Simulation summary

## Mg<sub>5</sub>ZnO<sub>6</sub> [No. 164], +1.5% biaxial strain in the (0001) plane
r2SCAN results
strain-induced change in total energy: 4.900 meV atom⁻¹
half-trace of the in-plane stress tensor (compression negative): 5.787 GPa

## GeSi<sub>3</sub> [No. 115], +2.4% uniaxial strain along [100]
HSE06 results
theoretical bandgap energy: 0.86 eV

## Zr2SnS2Se4 [P3m1]
GW (G₀W₀@HSE06) results
theoretical bandgap energy: 1.20 eV

## FeNi2S4 [C2/m], on the lattice of FeNi2Se4
WC results
magnetic moment: 0.29 Bohr magnetons per atom

## Sr2SiO4 [I4/mmm], on the lattice of Ca2SiO4
DD-RSH-CAM results
theoretical bandgap energy: 7.50 eV

## PdAu [No. 164]
HSE06 results
ΔE<sub>f</sub>: -0.03 eV/atom

## RhPb<sub>2</sub> [No. 140]
HISS results
theoretical bandgap energy: 0.00 eV
experiment: band gap = 0 eV (C16, a metal, no gap)

## ZnB2O4 [C2/c]
PBEsol results
lowest optical phonon frequency at Γ (imaginary shown as negative): 127.8 cm^-1

## Pb<sub>6</sub>SSe<sub>5</sub> [No. 12], -1% biaxial strain in the (100) plane
r2SCAN results
strain-induced change in total energy: 1.410 meV atom⁻¹
half-trace of the in-plane stress tensor (compression negative): -0.780 GPa

## TiTaSb [No. 139]
vdW-DF3-opt1 results
mean atomic volume: 19.1 Å³/atom

## TiSi<sub>4</sub>C<sub>5</sub> [No. 82], +3.6% biaxial strain in the (001) plane, other dimensions held
r2SCAN results
remark: without LO-TO splitting
maximum zone-center phonon frequency (no LO-TO splitting): 751 cm^-1

## HgAl<sub>2</sub>Te<sub>4</sub> [No. 111]
HSE06 results
theoretical direct gap E<sub>g</sub>,dir: 1.585 eV

## MgBeSe<sub>2</sub> [No. 8]
r2SCAN results
remark: doubtful
CBM effective mass: 0.42 m_0

## Kr [No. 194], at 3 GPa
HSE06+D3 results
theoretical bandgap energy: 8.93 eV
experiment: Kr (solid) at ambient pressure: band gap = 11.6 eV (between occupied and unoccupied single-particle bands)

## AgPd [No. 123], 3 + 3 superlattice
CHGNet 0.3.0 (machine-learned potential) results
mean atomic volume: 16.6 Å³/atom

## CrWMo<sub>2</sub>Pt<sub>8</sub> [No. 139]
BLYP results
remark: doubtful: it includes the strain energy of another functional's geometry
energy of mixing ΔE<sub>mix</sub> (reference states: WMoPt<sub>4</sub> and CrMoPt<sub>4</sub>, both in space group P4/mmm): -25.87 meV atom⁻¹